First-principles data

| Compound | Symmetry | Case | Functional | Remark | Result |
|---|---|---|---|---|---|
| rutile TiO2 | P42/mnm | F on O's site next to Mg on Ti's site | HSE06 | sensitive to the host's soft mode | defect magnetic moment μ in the q = -1 state 0 Bohr magnetons |
| VO(PO4) | P4/n | Cl on O's site, site 2c at 0.25 0.25 0.75 | HSE06 | - | transition level ε(+1/0) measured from the VBM 1.03 eV; transition level ε(+1/0) measured down from the CBM 2.07 eV; transition level ε(0/-1) measured from the VBM 1.99 eV; transition level ε(0/-1) measured down from the CBM 1.12 eV |
| orthorhombic Ag<sub>4</sub>Sb<sub>4</sub>Sr<sub>3</sub> | Immm, No. 71 | (001) surface, terminated by a half-occupied layer of SrSb<sub>2</sub>, with Sr beneath | r²SCAN+rVV10 | - | Sr surface-atom displacement along the outward normal, referenced to the slab center 0.04 Å; Sb surface-atom displacement along the outward normal, referenced to the slab center -0.06 Å |
| cubic LaP<sub>3</sub>Sr<sub>3</sub> | P2<sub>1</sub>3, No. 198 | (100) surface, terminated by a half-occupied layer of P, with SrLa beneath, from the bulk band edges | r²SCAN+rVV10 | - | E<sub>vac</sub> − E<sub>CBM</sub> 2.16 eV |